Compound	Symmetry	Theory	Result
half-Heusler TiPdSn	F-43m	AMSET without the carriers' screening of phonons (r²SCAN's bands fitted to HSE06's, with spin-orbit coupling)	mobility of holes at 600 K by AMSET 29 cm²/(V s); peak power factor with holes at 600 K by AMSET 94.6 μW/(cm K²); Seebeck coefficient with 10¹⁹ holes per cm³ at 600 K by AMSET 542 μV/K; peak figure of merit with holes at 600 K for an assumed lattice 1.96; mobility of holes at 600 K by AMSET along the second-best axis 29 cm²/(V s); rate at which polar phonons scatter holes in the pure crystal at 600 K 37.7 per ps
SrZnO2	Pnma	Meep, on r²SCAN with the gap of HSE06	efficiency of a flat lens's zone at 365 nm 55.4 %